formula & symmetry & system & functional & remark & result \\
\hline
Li3W4O12 & Im-3m & - & PBEsol & without LO-TO splitting & highest zone-center phonon 884 cm-1 \\
NiCuAl$_2$ & P4/mmm & +3.6% (001) biaxial strain & PW91 & - & calculated band gap 0.00 eV \\